Simulation summary

- FePt₃ (P4/mmm), Pt-site Ga (Ga_Pt) (site 2 of 2), 1 in 24: DFT-r2SCAN lattice parameter along the a axis 3.914 Å, c-axis length 3.818 Å, mean dopant–neighbour distance over the 12 closest atoms 2.733 Å, lattice volume change on a per-atom basis -0.181 %